First-principles data

Formula; Symmetry; Functional; Remark; Formation energy [eV per atom]
BaSn₃Pd intermetallic; I4mm, #107; DFT (LDA); doubtful: it includes the strain energy of another functional's geometry; -0.69